crystal & symmetry & case & theory & result \\
\hline
La$_{2}$Zn$_{2}$Sn & Immm & - & optB88-vdW & DOS within ~0.2 eV of E$_{F}$ 1.076 states/eV per atom \\
Ag2CdSiS4 & Pmn21 & +1.6% biaxial strain in the (010) plane & DFT-r2SCAN & wavenumber of the lowest-lying optical phonon at the Brillouin zone centre (negative if imaginary) 33.25 cm⁻¹ \\
Li$_{2}$SnN$_{2}$ & P$\bar{3}$m1 & - & GLLB-SC & calculated band gap E$_{g}$ 3.6 eV \\
Al$_{3}$PAs$_{2}$ & I$\bar{4}$m2 & - & DFT-PBEsol & E$_{f}$ -0.5 eV/atom \\